Calculated properties

Compound	Symmetry	Method	Result
NaBaPO4	P3m1	r2SCAN	formation energy -2.86 eV/atom
indium thiobromide	R3m, rhombohedral	r2SCAN	electron density-of-states effective mass 1.06 m0; electron effective mass in the lightest direction 0.46 m0; heaviest principal electron mass 0.60 m0; splitting between the lowest and next conduction bands at the conduction band minimum 2.86 eV; valence-band density-of-states effective mass in r2SCAN 6.25 m0; minimum eigenvalue of the hole effective-mass tensor 0.53 m0